Within PBE, hexagonal MoReSe4 (space group P-6m2) (remark: doubtful: it includes the strain energy of another functional's geometry) is found to have a heat of formation of -0.33 eV atom⁻¹. Within vdW-DF-C09, KLaZr2O6 (space group Pmma) (remark: doubtful: it includes the strain energy of another functional's geometry) is found to have a heat of formation of -3.51 eV atom⁻¹. Within r2SCAN, FeB-type zirconium monosilicide (remark: doubtful: it includes the strain energy of another functional's geometry) is found to have a heat of formation of -0.98 eV atom⁻¹. Measurements on it find a formation enthalpy of -37 kcal/mol (FeB type, 298 K). hexagonal NbW3Te8 (space group P-6m2) was studied in rev-vdW-DF2, where its heat of formation equals -0.14 eV atom⁻¹. Within PBE, orthorhombic HfTaSi (space group Pnma) (remark: doubtful: it includes the strain energy of another functional's geometry) is found to have a heat of formation of -0.71 eV atom⁻¹. trigonal SbAlAs2 (space group P3m1) was studied in PET-OMat-S (machine-learned potential), where its heat of formation equals 0.05 eV atom⁻¹. Within LDA, monoclinic Pb4SSe2Te (space group Pm) (remark: doubtful: it includes the strain energy of another functional's geometry) is found to have a heat of formation of -0.45 eV atom⁻¹. Within r2SCAN, BaHgOSe (space group Pm) (remark: doubtful: it includes the strain energy of another functional's geometry) is found to have a heat of formation of -1.45 eV atom⁻¹. Within PET-OMat-S (machine-learned potential), tetragonal Nb3Ti2N5 (space group I4/mmm) is found to have a heat of formation of -1.27 eV atom⁻¹. Within PW91, erniggliite (Tl2As2SnS6) is found to have a heat of formation of -0.32 eV atom⁻¹. Within optB88-vdW, InC (space group Fm-3m) is found to have a heat of formation of 1.40 eV atom⁻¹. Mg14ZnGa (space group Amm2) was studied in PBE, where its heat of formation equals -0.02 eV atom⁻¹. trigonal IrNi3Si2 (space group P-3m1) was studied in PBEsol (remark: doubtful: it includes the strain energy of another functional's geometry), where its heat of formation equals -0.55 eV atom⁻¹. Within AM05, MgHgF4 (space group Cmmm) (remark: doubtful: it includes the strain energy of another functional's geometry) is found to have a heat of formation of -2.32 eV atom⁻¹. Within rev-vdW-DF2, tetragonal CdSn2CuO4 (space group P4mm) is found to have a heat of formation of -1.00 eV atom⁻¹. trigonal SnPtS2Se2 (space group P3m1) was studied in r2SCAN (remark: doubtful: it includes the strain energy of another functional's geometry), where its heat of formation equals -0.43 eV atom⁻¹.